DFT results

rVV10 predicts that AlGaSe2 [Cm, no. 8] has an electron effective mass of 0.24 mₑ.
rVV10 predicts that BiF4Se4Y3 [P3m1, no. 156] has an electron effective mass of 0.39 mₑ.
r2SCAN+rVV10 predicts that CdIn4MgO8 [F-43m, no. 216] has an electron effective mass of 0.23 mₑ.
BEEF-vdW gives HfPt2S6Se2Zr [Cm, no. 8] (remark: doubtful) an electron effective mass of 0.67 mₑ.
TM gives half-Heusler NbIrGe [F-43m] an electron effective mass of 0.24 mₑ.
r2SCAN+rVV10 predicts that BrIrTe [P3m1, no. 156] has an electron effective mass of 1.04 mₑ.
r2SCAN meta-GGA predicts that Ca4N6NbTa [C2, no. 5] has an electron effective mass of 0.53 mₑ.
r2SCAN meta-GGA predicts that CaBr2Cl2 [P-1] (remark: doubtful) has an electron effective mass of 1.21 mₑ.
r2SCAN meta-GGA gives HgZnS2 [P3m1] an electron effective mass of 0.10 mₑ.
OFR2 predicts that Ge2Pb3S3Se2 [R3m, no. 160] has an electron effective mass of 0.19 mₑ.
MS-B86bl predicts that LuInV2O8 [I-4m2] has an electron effective mass of 1.88 mₑ.
r2SCAN meta-GGA predicts that AgAu3Fr4S4 [C2/m, no. 12] has an electron effective mass of 0.38 mₑ.
DFT (PBEsol) predicts that Mg2Pb4S3Se3 [C2/m, no. 12] (remark: doubtful) has an electron effective mass of 0.21 mₑ.
DFT-LDA gives Ca4SeTe3 [R3m, no. 160] an electron effective mass of 0.30 mₑ.
DFT (PBEsol) gives TaRuBi [F-43m] an electron effective mass of 0.21 mₑ.
r2SCAN meta-GGA predicts that Al4BaO8Sr [P-31m, no. 162] has an electron effective mass of 0.41 mₑ.
r2SCAN meta-GGA gives BrCl3Cs2Sn [I4mm, no. 107] an electron effective mass of 0.27 mₑ.
rMGGAC gives Mg3HgS4 [Cmmm] an electron effective mass of 0.28 mₑ.
optPBE-vdW predicts that BeBr3Cs [C2/m, no. 12] has an electron effective mass of 0.34 mₑ.
r2SCAN meta-GGA gives BaO18Sr5Zr6 [P-6m2, no. 187] an electron effective mass of 0.66 mₑ.
MVS predicts that LiLa2AuO2Te2 [P-4m2] has an electron effective mass of 1.55 mₑ.
HISS gives CsF6Fe [R-3m, no. 166] an electron effective mass of 3.15 mₑ.
r2SCAN meta-GGA predicts that Al4PAs2Sb [P-42m] has an electron effective mass of 0.22 mₑ.
r2SCAN meta-GGA gives Ca3Mg2Se6Sr [C2, no. 5] (remark: doubtful) an electron effective mass of 0.41 mₑ.